Computed values

With transition-state theory on r2SCAN+rVV10, we obtain for the reaction MoO2Cl2 → MoO2Cl* + Cl* at a full inhibitor layer of hexanethiol (bound by HexSH → C6H13* + S* + ½ H2; 2.6 per nm²) on clean Mo(110) (10 Pa gas pressure, 1.54 nm² cell) (remark: not checked against measurements; a higher saddle may lie on the way; from a constrained structure, not a true saddle; the inhibitors move aside, over an unknown barrier; the product can fall back, so it assumes a further step that takes 1 s; with estimated vibrations) a log10 of the net rate per site in s⁻¹, ignoring competing reactions (250 °C) of 0.8, a log10 of the net rate per site in s⁻¹, ignoring competing reactions (400 °C) of 0.6 and a log10 of the net rate per site in s⁻¹, ignoring competing reactions (550 °C) of 0.4.
With transition-state theory on rev-vdW-DF2//r2SCAN+rVV10, we obtain for the reaction O-H* + Hf(NMe2)4 → O-Hf(NMe2)3* + HNMe2 (Hf(NMe2)4 = tetrakis(dimethylamido)hafnium) on a-HfO2 with an OH site density of 6.7 sites/nm² (10 Pa gas pressure, 1.19 nm² cell) (remark: this method missed its lab check on sticking probabilities; a lower path may exist; includes a rearrangement of the surface; one patch of a glass that a learned potential made; with estimated vibrations) a log10 of the net rate per site in s⁻¹, ignoring competing reactions (150 °C) of 4.1, a log10 of the net rate per site in s⁻¹, ignoring competing reactions (250 °C) of 4.1, a log10 of the net rate per site in s⁻¹, ignoring competing reactions (350 °C) of 3.9 and a log10 of the net rate per site in s⁻¹, ignoring competing reactions (450 °C) of 2.7.
With transition-state theory on ωB97M-V//r2SCAN+rVV10, we obtain for the reaction HfCl4 → HfCl3* + Cl* at a full inhibitor layer of butanethiol (bound by BuSH → C4H9S* + H*; 0.7 per nm²) on amorphous SiO2 after drying, with exposed, strained Si and a free OH coverage of 1.4 per nm² (10 Pa gas pressure, 1.45 nm² cell) (remark: not checked against measurements; from a constrained structure, not a true saddle; one patch of a glass that a learned potential made; the product can fall back, so it assumes a further step that takes 1 s; the slab has a lower form; with estimated vibrations) a log10 of the net rate per site in s⁻¹, ignoring competing reactions (150 °C) of 0.3, a log10 of the net rate per site in s⁻¹, ignoring competing reactions (250 °C) of -1.7 and a log10 of the net rate per site in s⁻¹, ignoring competing reactions (350 °C) of -3.5.
Calculations on the reaction Hf(OtBu)4 → Hf(OtBu)3* + OtBu* (Hf(OtBu)4 = tetrakis(tert-butoxo)hafnium) at a full inhibitor layer of (dimethylamino)trimethylsilane (bound by SiMe3(NMe2) → SiC5H14N* + ½ H2; 1.9 per nm²), less one molecule per cell, on clean Ru(0001) (10 Pa gas pressure, 1.57 nm² cell) with transition-state theory on rev-vdW-DF2//r2SCAN+rVV10 (remark: not checked against measurements; an unconfirmed saddle; the product can fall back, so it assumes a further step that takes 1 s; with estimated vibrations) yield a log10 of the net rate per site in s⁻¹, ignoring competing reactions (150 °C) of -19.5, a log10 of the net rate per site in s⁻¹, ignoring competing reactions (250 °C) of -19.1 and a log10 of the net rate per site in s⁻¹, ignoring competing reactions (350 °C) of -18.9.
Calculations on the reaction [C2H3O2]* + Hf(NMe2)4 → NMe2* + [C2H3O2]Hf(NMe2)3* (Hf(NMe2)4 = tetrakis(dimethylamido)hafnium) at a full inhibitor layer of acetic acid (bound by AcOH + OH* → C2H3O2* + H2O; 4.5 per nm²), less one molecule per cell, on hydroxylated monoclinic ZrO2(-111), with 4.5 bridging OH per nm² (1.33 nm² cell, gas at 10 Pa) with transition-state theory on rev-vdW-DF2//r2SCAN+rVV10 (remark: not checked against measurements; an unconfirmed saddle; in the adsorbed product the ligand only bridges to the surface; the product can fall back, so it assumes a further step that takes 1 s; with estimated vibrations) yield a log10 of the net rate per site in s⁻¹, ignoring competing reactions (150 °C) of -19.7, a log10 of the net rate per site in s⁻¹, ignoring competing reactions (250 °C) of -20.0 and a log10 of the net rate per site in s⁻¹, ignoring competing reactions (350 °C) of -20.2.
Calculations on the reaction O-H* + Ru(chd)(CO)3 → O-Ru(CO)3(chd·H)* (Ru(chd)(CO)3 = tricarbonyl(1,3-cyclohexadiene)ruthenium) on a-Al2O3 with an OH site density of 7.2 sites/nm² (10 Pa gas pressure, 1.11 nm² cell) with transition-state theory on rev-vdW-DF2//r2SCAN+rVV10 (remark: this method missed its lab check on sticking probabilities; a lower path may exist; one patch of a glass that a learned potential made; the product can fall back, so it assumes a further step that takes 1 s; the slab has a lower form; with estimated vibrations) yield a log10 of the net rate per site in s⁻¹, ignoring competing reactions (150 °C) of -18.1, a log10 of the net rate per site in s⁻¹, ignoring competing reactions (250 °C) of -17.4, a log10 of the net rate per site in s⁻¹, ignoring competing reactions (350 °C) of -16.8 and a log10 of the net rate per site in s⁻¹, ignoring competing reactions (450 °C) of -16.4.
Calculations on the reaction [C2H3O2]* + HfCp2Me2 → Me* + [C2H3O2]Hf(C5H5)2Me (HfCp2Me2 = bis(cyclopentadienyl)dimethylhafnium) at a full inhibitor layer of acetic acid (bound by AcOH + NH2* → C2H3O2* + NH3; 4.3 per nm²), less one molecule per cell, on amorphous Si3N4 film surface with NH2 and NH site densities of 4.3 and 4.3 nm⁻², respectively (10 Pa gas pressure, 1.16 nm² cell) with transition-state theory on HSE06-D3(BJ)//r2SCAN+rVV10 (remark: not checked against measurements; its edge-sharing tetrahedra may be unusually reactive; one patch of a glass that a learned potential made; the slab has a lower form; with estimated vibrations) yield a log10 of the net rate per site in s⁻¹, ignoring competing reactions (150 °C) of -18.8, a log10 of the net rate per site in s⁻¹, ignoring competing reactions (250 °C) of -15.9 and a log10 of the net rate per site in s⁻¹, ignoring competing reactions (350 °C) of -13.8.
Calculations on the reaction RuCp2 → Ru(C5H5)* + C5H5* (with further changes of bonds, opening one of the surface's Si-Si bonds; RuCp2 = bis(cyclopentadienyl)ruthenium) on Si(100)-(2×1) with two H per dimer, one on each dimer atom (10 Pa gas pressure, 1.18 nm² cell) with transition-state theory on HSE06-D3(BJ)//r2SCAN+rVV10 (remark: r2SCAN+rVV10 missed its lab check on sticking probabilities; a higher saddle may lie on the way; other bonds change too; the product can fall back, so it assumes a further step that takes 1 s; the saddle covers only part of the step; with estimated vibrations) yield a log10 of the net rate per site in s⁻¹, ignoring competing reactions (150 °C) of -33.9, a log10 of the net rate per site in s⁻¹, ignoring competing reactions (250 °C) of -29.8, a log10 of the net rate per site in s⁻¹, ignoring competing reactions (350 °C) of -27.1 and a log10 of the net rate per site in s⁻¹, ignoring competing reactions (450 °C) of -25.0.
With transition-state theory on optB88-vdW//r2SCAN+rVV10, we obtain for the reaction [C2H5O]* + HfCl4 → Cl* + [C2H5O]HfCl3 at a full inhibitor layer of ethanol (bound by EtOH → C2H5O* + ½ H2; 6.7 per nm²), less one molecule per cell, on clean W(110) (10 Pa gas pressure, 1.48 nm² cell) (remark: not checked against measurements; from a constrained structure, not a true saddle; the reference layer relaxed to a lower form; the separated products may be too high; the top may be a constrained point on the way into the layer; with estimated vibrations) a log10 of the net rate per site in s⁻¹, ignoring competing reactions (150 °C) of -9.3, a log10 of the net rate per site in s⁻¹, ignoring competing reactions (250 °C) of -7.7 and a log10 of the net rate per site in s⁻¹, ignoring competing reactions (350 °C) of -6.5.
With transition-state theory on r2SCAN+rVV10, we obtain for the reaction [C4H10O3P]* + Ru(dmbd)(CO)3 → [C4H10O3P]Ru(dmbd)(CO)2* + CO (Ru(dmbd)(CO)3 = tricarbonyl(2,3-dimethylbutadiene)ruthenium) at a full inhibitor layer of butylphosphonic acid (bound by BuPO3H2 → PC4H10O3* + ½ H2; 5.4 per nm²) on clean Cu(111) (10 Pa gas pressure, 1.48 nm² cell) (remark: not checked against measurements; from a constrained structure, not a true saddle; the final products' energy is unknown; with estimated vibrations) a log10 of the net rate per site in s⁻¹, ignoring competing reactions (150 °C) of -69.5, a log10 of the net rate per site in s⁻¹, ignoring competing reactions (250 °C) of -56.9 and a log10 of the net rate per site in s⁻¹, ignoring competing reactions (350 °C) of -48.3.
With transition-state theory on r2SCAN+rVV10, we obtain for the reaction [C4H9S]* + MoCp2H2 → H* + [C4H9S]MoH(C5H5)2 (MoCp2H2 = bis(cyclopentadienyl)dihydridomolybdenum) at a full inhibitor layer of butanethiol (bound by BuSH → C4H9S* + ½ H2; 5.6 per nm²) on bare TiN(100) surface (10 Pa gas pressure, 1.78 nm² cell) (remark: not checked against measurements; from a constrained structure, not a true saddle; the final products' energy is unknown; the reference layer relaxed to a lower form; with estimated vibrations) a log10 of the net rate per site in s⁻¹, ignoring competing reactions (150 °C) of -50.1, a log10 of the net rate per site in s⁻¹, ignoring competing reactions (250 °C) of -40.7 and a log10 of the net rate per site in s⁻¹, ignoring competing reactions (350 °C) of -34.3.
Calculations on the reaction HfCl4 → HfCl3* + Cl* at a full inhibitor layer of bis(dimethylamino)dimethylsilane (bound by SiMe2(NMe2)2 + H* → SiC4H12N* + C2H7N; 1.4 per nm²) on Cu2O(100) with bridging OH at an areal density of 5.6/nm², standing in for copper's native oxide (10 Pa gas pressure, 1.43 nm² cell) with transition-state theory on r2SCAN+rVV10 (remark: not checked against measurements; in the adsorbed product the ligand only bridges to the surface; no saddle was found; the product can fall back, so it assumes a further step that takes 1 s; the products lie above the transition state; with estimated vibrations) yield a log10 of the net rate per site in s⁻¹, ignoring competing reactions (150 °C) of -2.5, a log10 of the net rate per site in s⁻¹, ignoring competing reactions (250 °C) of -1.8 and a log10 of the net rate per site in s⁻¹, ignoring competing reactions (350 °C) of -1.4.
With transition-state theory on optB88-vdW//r2SCAN+rVV10, we obtain for the reaction Ge-H* + SiH2Cl2 → Ge-SiH2Cl* + HCl on H/Si0.5Ge0.5(100)-(2×1) (two H per dimer, one on each atom) (10 Pa gas pressure, 1.22 nm² cell) (remark: r2SCAN+rVV10 missed its lab check on sticking probabilities; one random arrangement of the alloy; with estimated vibrations) a log10 of the net rate per site in s⁻¹, ignoring competing reactions (150 °C) of -13.9, a log10 of the net rate per site in s⁻¹, ignoring competing reactions (250 °C) of -11.1, a log10 of the net rate per site in s⁻¹, ignoring competing reactions (350 °C) of -9.2 and a log10 of the net rate per site in s⁻¹, ignoring competing reactions (450 °C) of -7.8.
Calculations on the reaction O-H* + Hf(NMe2)4 → O-Hf(NMe2)3* + HNMe2 (Hf(NMe2)4 = tetrakis(dimethylamido)hafnium) at a full inhibitor layer of (dimethylamino)trimethylsilane (bound by SiMe3(NMe2) + H* → SiC3H9* + C2H7N; 3.9 per nm²), less one molecule per cell, on a-Ta2O5 with an OH site density of 4.7 sites/nm² (10 Pa gas pressure, 1.27 nm² cell) with transition-state theory on HSE06-D3(BJ)//r2SCAN+rVV10 (remark: not checked against measurements; an unconfirmed saddle; one patch of a glass that a learned potential made; the slab has a lower form; with estimated vibrations) yield a log10 of the net rate per site in s⁻¹, ignoring competing reactions (150 °C) of -3.4, a log10 of the net rate per site in s⁻¹, ignoring competing reactions (250 °C) of -3.8 and a log10 of the net rate per site in s⁻¹, ignoring competing reactions (350 °C) of -4.1.
Calculations on the reaction N-H* + Ru(PhEt)(Et-chd) → N-Ru(PhEt)(Et-chd·H)* (Ru(PhEt)(Et-chd) = (1-ethyl-1,4-cyclohexadiene)(ethylbenzene)ruthenium) on AlN(0001), with NH2 on three in four of the top Al atoms and NH3 on the rest (1.00 nm² cell, gas at 10 Pa) with transition-state theory on ωB97M-V//r2SCAN+rVV10 (remark: r2SCAN+rVV10 missed its lab check on sticking probabilities; a lower path may exist; crowded by its periodic images; includes a surface proton's move; the polar slab has an unscreened field; the product can fall back, so it assumes a further step that takes 1 s; with estimated vibrations) yield a log10 of the net rate per site in s⁻¹, ignoring competing reactions (150 °C) of -38.5, a log10 of the net rate per site in s⁻¹, ignoring competing reactions (250 °C) of -34.4, a log10 of the net rate per site in s⁻¹, ignoring competing reactions (350 °C) of -31.6 and a log10 of the net rate per site in s⁻¹, ignoring competing reactions (450 °C) of -29.5.
With transition-state theory on optB88-vdW//r2SCAN+rVV10, we obtain for the reaction Mo(MeCp)(CO)2(NO) → C8H6MoNO3* + H* (by C-H scission; Mo(MeCp)(CO)2(NO) = dicarbonyl(methylcyclopentadienyl)(nitrosyl)molybdenum) on bare Co(0001) (0.84 nm² cell, gas at 10 Pa) (remark: r2SCAN+rVV10 missed its lab check on sticking probabilities; assumes that the H is carried off; other bonds change too; with estimated vibrations) a log10 of the net rate per site in s⁻¹, ignoring competing reactions (150 °C) of -0.7, a log10 of the net rate per site in s⁻¹, ignoring competing reactions (250 °C) of 2.0, a log10 of the net rate per site in s⁻¹, ignoring competing reactions (350 °C) of 3.6 and a log10 of the net rate per site in s⁻¹, ignoring competing reactions (450 °C) of 4.0.